Within DFT (PBEsol), the In4P2AsSb (010) surface (Cm, No. 8) (4.3 Å thick layer) is found to have an ionization potential of 5.2 eV.
the gallium monoarsenide (0001) surface (R-3m, No. 166) (20.0 Å thick layer) was studied in PET-OMAD-S (machine-learned potential), where its surface energy equals 0.9 J/m2. As measured, GaAs (F-43m) has a surface energy of 0.87 J/m² ((110) face, fracture energy, fracture experiments).
GaAlNP (R3m, No. 160) was studied in DFT (PBE), where its lowest optical phonon at the zone centre (negative if imaginary) equals 117.3 cm⁻¹.
The P_B defect in AlB2-type tantalum diboride (P6/mmm, No. 191) (+0.75% equibiaxial strain parallel to (0001), P doping level 25%) was studied in DFT (LDA), where its density of states within about 0.4 eV of the Fermi level equals 0.343 states/eV per atom.
The (110) surface of rock-salt ScS (Fm-3m) (9.1 Å film) was studied in DFT (PBEsol), where its work function equals 3.1 eV.
The (11-20) surface of MgFeB4 (P6/mmm) (9.0 Å film) was studied in DFT (PBE), where its magnetic moment equals 0.2 μB/atom.
The (11-20) surface of GaAl3P3As (R3m) (5.8 Å film) was studied in DFT (PBEsol), where its electron affinity equals 5.2 eV.
Li2SrGeS4 (I-42m, No. 121) was studied in PET-OMAD-S (machine-learned potential), where its bulk modulus equals 43 GPa.